{"compound": "Hf₅Zr₃Ti", "space_group": "P-62m", "method": "PBEsol", "logarithmic average phonon frequency ω_log with spin-orbit coupling [meV]": 13.5, "defect-free London length λL with spin-orbit effects included [nm]": 69, "clean-limit coherence length with SOC [nm]": 407, "λ⟨ω²⟩ with SOC [meV²]": 117}